First-principles data

Mo(110) with half a monolayer of O adsorbed at three-fold hollows in a (2×1) pattern, W atom (bonded to 5 Cl, and to O of the surface) of intact adsorbed WCl5, coverage 0.89 per nm² by r²SCAN+rVV10 (remark: partly dissociated, with a bond stretched by over 18%; at best metastable, as a reacted form is lower) => shortest bond length W-Cl 2.24 Å, longest bond length W-Cl 2.72 Å, bond length W-O (to the surface) 2.00 Å, height above the adsorbate-free surface's top heavy atom 2.0 Å